Formula, Case, Theory, Remark, ²⁷Al isotropic hyperfine coupling constant [MHz], ²⁷Al dipolar hyperfine coupling b (A∥ = a_iso + 2b) [MHz]
alpha-alumina, "aluminum-site manganese (Mn(Al)), charge 0, spin 2, about C1 symmetry, nucleus: Al with 6 O at 1.85 to 1.97 Å, 2.81 Å from the atom with the most spin", HSE06 hybrid DFT, the isotropic part lacks core polarization, 2.52, 0.92